First-principles data

According to harmonic transition-state theory on rev-vdW-DF2, CH₂* + O* -> CH* + OH* on Cu (111) (remark: this method missed its lab check on barriers) has a log10(kf/s⁻¹) at 200 °C, per site at unit coverages of 3.2, a log10(kf/s⁻¹) at 300 °C, per site at unit coverages of 4.9, a log10(kf/s⁻¹) at 400 °C, per site at unit coverages of 6.1 and a lg(k_rev/s⁻¹) at 300 °C, site-normalised, unit coverages of 4.0.
At the r2SCAN meta-GGA level, a copper vacancy in AlCu₃ [Pmmn] (axes labelled so that a is shorter than b) (remark: this method missed its lab check on diffusion in compounds) shows an Ea of diffusion along [001], formation energy included, stoichiometric material at 300 °C of 1.95 eV.
According to transition-state theory on ωB97M-V//r²SCAN+rVV10, the reaction Si-H* + Hf(NMe2)4 → Si-Hf(NMe2)3* + HNMe2 (Hf(NMe2)4 = tetrakis(dimethylamido)hafnium) on hydrogen-terminated 4H-SiC(0001) surface with one H bonded to each topmost Si (10 Pa gas pressure, 0.98 nm² cell) (remark: r2SCAN+rVV10 missed its lab check on sticking probabilities; from a constrained structure, not a true saddle; on the hexagonally stacked one of this polytype's two terraces; with estimated vibrations) has an Arrhenius activation energy referenced to the adsorbed state at 250 °C of 0.89 eV, a log10 of the rate constant from the adsorbed state in s⁻¹ at 250 °C of 1.3 and a log10 of the reactive sticking probability at 250 °C of -11.6.
According to ωB97X-D3(BJ), gaseous EtNH2 (name: ethylamine) has a zero-point vibrational energy (ZPVE) of 2.540 eV.
At the ωB97M-V//r²SCAN+rVV10 level, the reaction O-H* + SiH(NMe2)3 → O-SiH(NMe2)2* + HNMe2 (SiH(NMe2)3 = tris(dimethylamino)silane) at a full inhibitor layer of (dimethylamino)trimethylsilane (bound by SiMe3(NMe2) + H* → SiC3H9* + C2H7N; 2.8 per nm²), less one molecule per cell, on amorphous SiO₂ surface bearing 4.1 OH groups per nm² (slab cell with a surface area of 1.45 nm²) (remark: not checked against measurements; a higher saddle may lie on the way; an unconfirmed saddle; one patch of a glass that a learned potential made; the slab has a lower form) shows a ΔETS (vs. separated reactants) of 0.09 eV, an activation energy from the adsorbed state of 0.89 eV and an ETS(inhibited) − ETS(uninhibited), each at its best site of 0.76 eV.
According to rev-vdW-DF2//r²SCAN+rVV10, the reaction Hf(OtBu)4 → C16H35HfO4* + H* (by C-H scission; Hf(OtBu)4 = tetrakis(tert-butoxo)hafnium) at a full inhibitor layer of (dimethylamino)trimethylsilane (bound by SiMe3(NMe2) → SiC5H14N* + ½ H2; 1.9 per nm²), less one molecule per cell, on clean (0001) surface of ruthenium (slab cell with a surface area of 1.57 nm²) (remark: not checked against measurements; an unconfirmed saddle; the inhibitors move aside, over an unknown barrier) has a ΔETS (vs. separated reactants) of -0.30 eV, an activation energy from the adsorbed state of 0.66 eV and an ETS(inhibited) − ETS(uninhibited), each at its best site of 1.24 eV.
According to LAK on r²SCAN geometries, an O atom (bonded to 1 In and 2 Ga at 1.81 to 2.05 Å) in a-InGaZnO₄ at a low density of 4.75 g/cm³ (no defects, quench #1) (remark: such values missed their lab check; a learned potential made the glass) has an electric quadrupole coupling constant C_Q of the O-17 nucleus of 4.08 MHz.
At the scalar-relativistic r²SCAN level, an isolated pair of neutral Ca and Tl atoms (lowest electronic state found, spin-unrestricted) shows a ⟨S**2⟩ at r = 0.3 Å of 0.75, a ⟨S**2⟩ at r = 0.35 Å of 0.76, a ⟨S**2⟩ at r = 0.4 Å of 0.76, a ⟨S**2⟩ at r = 0.45 Å of 0.76, a ⟨S**2⟩ at r = 0.5 Å of 3.76 and a ⟨S**2⟩ at r = 0.6 Å of 8.76.
At the RPBE//r²SCAN+rVV10 level, the removal of one surface atom as Pd(g) on H/Pd(111) with 15.3 H atoms nm⁻² adsorbed on the originally clean surface (A = 0.79 nm² per surface cell) (remark: not checked against measurements; an upper bound; its electronic state is in doubt; r2SCAN+rVV10's magnetism here may be an artefact) shows a ΔE_removal at the most favorable site found, with any ligands drawn from the surface of 4.02 eV.
At the PBEsol + Boltzmann transport with a constant mean free path level, inverse perovskite PbBa₃O [Pm-3m] (DFT-r2SCAN optimised crystal structure) (remark: the same calculation in r2SCAN missed its lab check; without dispersion, so weakly bound layers or chains may lie too far apart; its Fermi surface is small, so slight doping could change this greatly; it has a gap, or nearly one, in some functional, so may be no metal; the mean Hall coefficient's sign depends on the scattering that is assumed; may not be converged) shows a low-field ordinary Hall constant at 295 K (positive if hole-like) of -249 ×10⁻¹⁰ m³/C.
According to RPA@PBEsol//r²SCAN+rVV10, HCl adsorbed on Si(100)-(2×1), with one Br on each dimer atom (coverage 0.85 per nm², intact) (remark: not checked against measurements) has an adsorption energy (negative if bound) of -0.13 eV.
At the r²SCAN-D4/SMD//B3LYP-D4 level, HF attack in water that cleaves the Si–O bond of SiF₃-OAs(OH)₂ (a molecular model of arsenic-doped oxide) (3 extra explicit H2O, [etchant] = 1 M, associative pathway) (remark: this method missed its lab check) shows a Gibbs free energy at 25 °C of the fifth transition structure (breaking Si–O bond) referenced to the infinitely separated reactants of 7.2 kJ/mol and a relative Gibbs energy of the post-reaction complex (25 °C, separated reactants as zero) of -19.4 kJ/mol.
According to RPBE//rev-vdW-DF2, SiCl2 adsorbed on Ni-terminated δ-Ni2Si(100) (axes b < a < c) (remark: the same calculation in rev-vdW-DF2 missed its lab check on binding energies) has a Gibbs free energy change on adsorption (harmonic) at 200 °C and 10 Pa of -0.55 eV, a Gibbs free energy change on adsorption (harmonic) at 300 °C and 10 Pa of -0.29 eV and a Gibbs free energy change on adsorption (harmonic) at 400 °C and 10 Pa of -0.04 eV.
According to r²SCAN-D4/SMD//B3LYP-D4 with 12 explicit outer waters, the complexation equilibrium [ScF₄(H₂O)₂]⁻(aq) + F⁻(aq) ⇌ [ScF₅(H₂O)]²⁻(aq) + H₂O (remark: the same calculation in ωB97M-V/SMD missed its lab check; the method's mean absolute error on like measurements is 1.9 log units) has a binding constant expressed as log10 K at 25 °C of 2.1.
At the PBE0-D3(BJ) level, gaseous [V(OH)4]2 (remark: a ground state's spin is unsure) shows a shortest V-O bond length (center to ligand) of 1.750 Å, a longest V–O distance from central atom to ligand of 2.013 Å, an IAO atomic charge at the V center of 1.58 e, a central-atom V charge from Bader charge analysis of 2.23 e and an interatomic distance between the two central atoms of 3.147 Å.
According to r²SCAN+rVV10, the reaction MoCl5 → MoCl4* + Cl* at a full inhibitor layer of dichlorodimethylsilane (bound by SiMe2Cl2 + H* → SiC2H6Cl* + HCl; 3.6 per nm²), less one molecule per cell, on amorphous Al₂O₃ surface bearing 7.2 OH groups per nm² (slab cell with a surface area of 1.11 nm²) (remark: one patch of a glass that a learned potential made; the slab has a lower form) has a reacting Mo-O distance at the transition state of 2.79 Å, a reacting Cl-Al distance at the transition state of 2.50 Å, a reacting Mo-Cl distance at the transition state of 2.35 Å and a reacting O-Al distance at the transition state of 1.81 Å.
According to rev-vdW-DF2//r²SCAN+rVV10, the reaction Ru(EtCp)(dmpd) → Ru(EtCp)* + dmpd* (Ru(EtCp)(dmpd) = (2,4-dimethylpentadienyl)(ethylcyclopentadienyl)ruthenium) on bare Mo(110) (1.12 nm² cell) (remark: r2SCAN+rVV10 missed its lab check on barriers; a higher saddle may lie on the way; crowded by its periodic images; the adsorbed molecule has a nearly broken bond) has an activation energy from the adsorbed state of 0.84 eV.
At the transition-state theory on r²SCAN+rVV10 level, the reaction O-H* + Hf(MeCp)2Me2 → O-Hf(MeCp)2Me* + CH4 (Hf(MeCp)2Me2 = dimethylbis(methylcyclopentadienyl)hafnium) on amorphous Ta₂O₅ surface bearing 4.7 OH groups per nm² (10 Pa gas pressure, 1.27 nm² cell) (remark: this method missed its lab check on sticking probabilities; one patch of a glass that a learned potential made; the saddle covers only part of the step; the slab has a lower form) shows a lg(r_net / s⁻¹) per site, competing pathways excluded, T = 150 °C of 4.1, a lg(r_net / s⁻¹) per site, competing pathways excluded, T = 250 °C of 4.1, a lg(r_net / s⁻¹) per site, competing pathways excluded, T = 350 °C of 4.0 and a lg(r_net / s⁻¹) per site, competing pathways excluded, T = 450 °C of 4.0.
At the r²SCAN+rVV10 level, an isolated slab with 3 metal-atom layers built from bulk ferroelectric Pca21 HfO₂ in the (001) orientation (polarization along c, per 26 Å² cell: 2 H₂O on each side, 1 H⁺ removed from the positive side and added to the negative side) (remark: not checked against measurements) shows a surface excess stress parallel to the cell edge of length 5.01 Å (positive values indicate tension) of -0.11 N/m, an in-plane surface stress normal to the 5.01 Å lattice vector (positive = tensile) of -1.48 N/m and a magnitude of the surface stress fxy (x along the 5.01 Å cell edge) of 0.99 N/m.
At the r²SCAN-D4//ωB97X-D3(BJ) level, the gas-phase reaction Al(CH3)3 + Si(OH)(OSiH3)3 → Al(OSi(OSiH3)3)(CH3)2 + CH4 (second reactant: a molecular model of a lone silanol; surface modeled: silica) (remark: not checked against measurements) shows an enthalpy of activation at 298 K (singlet pathway, from separated reactants) of -45.2 kJ/mol.
According to r2SCAN meta-GGA, beryllium- and tin-codoped wurtzite AlN, with 4.17% and 4.17% of cation sites occupied, respectively (zero external stress, random alloy modelled by one Al₄₄Be₂Sn₂N₄₈ SQS) (remark: not checked against measurements) has a unit-cell dimension a of 3.113 Å and a cell length c of 4.992 Å.
According to rev-vdW-DF2//r²SCAN+rVV10, the etch step *Ti + *OH + HCl(g) → *Ti-Cl + H2O(g) (HCl turning OH into H2O) on TiN(111), with a full layer of O in the places of the next N, and H on one O in three (A = 0.93 nm² per surface cell) (remark: not checked against measurements) has an E_ads before reaction (negative = bound) of -0.53 eV and a ΔE_rxn (separated reactants → separated products, most favourable site found) of 0.05 eV.
At the r2SCAN meta-GGA level, Co on Ti's site in TiB2 [P6/mmm] (remark: not checked against measurements; may not be converged with the cell's size) shows an E_sol(Co), μ_Co = E_bulk(Co), μ_Ti = E_bulk(Ti) of 4.38 eV.
According to a collision-limit estimate on ωB97M-V//PBE0-D3(BJ), the gas-phase reaction GaMe2(OAc) → GaMe2 + OAc (remark: not checked against measurements) has an upper bound on log10(k∞/s⁻¹) at 200 °C of -34.8, an upper bound on log10(k∞/s⁻¹) at 300 °C of -25.3 and an upper bound on log10(k∞/s⁻¹) at 400 °C of -18.6.
At the detailed balance with unit sticking on optB88-vdW//rev-vdW-DF2 level, CH₃CHO/Ir(211) (remark: the same calculation in rev-vdW-DF2 missed its lab check on binding energies) shows a log10 k_des(200 °C) in s⁻¹ of 0.7, a log10 k_des(300 °C) in s⁻¹ of 3.6 and a log10 k_des(400 °C) in s⁻¹ of 5.6.
According to HSE06 ΔSCF on r²SCAN+rVV10 geometries, a surface O atom (bonded to H and 3 Mg, and to Mg of the adsorbate; donating an H bond to O; 0.3 Å above the adsorbate-free surface's top heavy atom) beside the adsorbed product of the step O-H* + O-Mg(C5H5)* → (O)2Mg* + CpH (earlier: MgCp2 binds at O-H and loses Cp as CpH) on hydroxylated MgO(111), with 13.1 bridging OH per nm² (coverage 1.09 per nm²) (remark: its lab check passed, but had no case like this; the product may have lower forms) has a BE(O 1s) relative to E_vac of the surface prior to adsorption (single-line experimental calibration) of 534.82 eV and an O 1s binding energy shift relative to the substrate peak of 2.74 eV.
According to r²SCAN+rVV10, Ir adatom on free-standing 1H-WS₂ monolayer with a WS_3 vacancy cut from the upper face, one W removed with three of its S neighbours (adatom arriving from the upper side, at its relaxed position, 77-atom periodic layer) has a highest occupied eigenvalue aligned to the electrostatic vacuum potential on the atom's side of -5.58 eV and an absolute LUMO level on the vacuum scale, atom side of -5.24 eV.
At the HISS level, a Ge dangling bond (backed by three Ge) with added OH near the interface of Al2O3 on Ge(001) (d = 0.5 Å into Ge, interface 2: lower Ge(001)/Al₂O₃) (remark: one site in one model; the site was built around H, so may be tight; a lower structure may be missing; not checked against measurements) shows a passivation reaction energy (negative if exothermic) exchanging atoms with O2 molecules and H2 molecules (Fermi level at mid-gap of Ge) of -3.28 eV and a reaction energy for passivation by H₂O with release of 1/2 H₂ (EF at Ge mid-gap, negative = exothermic) of -0.52 eV.
At the harmonic transition-state theory on RPBE//rev-vdW-DF2 level, the reaction C2* → 2 C* on Al/Co-terminated CoAl(110) (remark: the program warned about an electronic state; the saddle has no imaginary mode on a rigid slab; the surface itself rearranges) shows a log10(kf/s⁻¹) at 200 °C of -3.1, a log10(kf/s⁻¹) at 300 °C of -0.4 and a log10(kf/s⁻¹) at 400 °C of 1.6.
At the a mean-field microkinetic model on r²SCAN+rVV10//rev-vdW-DF2 (worse than guessing on published processes) level, thermal ALD of CoSi2 on Si-terminated CoSi2(111) from Co(acac)2, then Si2H6 (doses: 10 Pa for 2 s then 100 Pa for 10 s, with 5 s purges, acac: acetylacetonate) (remark: this model missed its lab check; growth from the precursor alone may be false; the model has no sink for the precursor's carbon, so any that stays limits growth; the precursor may be bound too weakly, as this method favours another spin; saturation is unsure, as dense layers rebuild the surface; no growth of CoSi2, with solid C favoured; that may be false, as this functional puts deposition too far uphill; not yet steady) shows a net number of Co atoms deposited per unit area per cycle at 300 °C of 0.0061 atoms/nm² and a net number of Si atoms deposited per unit area per cycle at 300 °C of 0.012 atoms/nm².
According to BEEF-vdW on rescaled rev-vdW-DF2 geometries, O in place of one Rh atom 2.2 Å below the Rh(111) surface (O relaxes off the site) (remark: the same calculation in rev-vdW-DF2 missed its lab check on pure metals) has an incorporation energy of O in place of Rh (vs. gaseous H₂O less H₂ for O, crystalline Rh for the removed atom) of 3.41 eV and a segregation energy ΔE_seg referenced to a like site 4.3 Å beneath the surface (negative values favour this site) of -0.26 eV.
According to scalar-relativistic r²SCAN, an isolated neutral In–La atom pair (lowest electronic state identified) has an energy spacing of the two most stable electronic configurations identified at an interatomic distance of 0.35 Å of 0.14 eV, an energy spacing of the two most stable electronic configurations identified at an interatomic distance of 0.6 Å of 0.11 eV, an energy spacing of the two most stable electronic configurations identified at an interatomic distance of 0.7 Å of 0.79 eV, an energy spacing of the two most stable electronic configurations identified at an interatomic distance of 0.8 Å of 0.44 eV, an energy spacing of the two most stable electronic configurations identified at an interatomic distance of 1 Å of 0.41 eV and an energy spacing of the two most stable electronic configurations identified at an interatomic distance of 1.1 Å of 0.93 eV.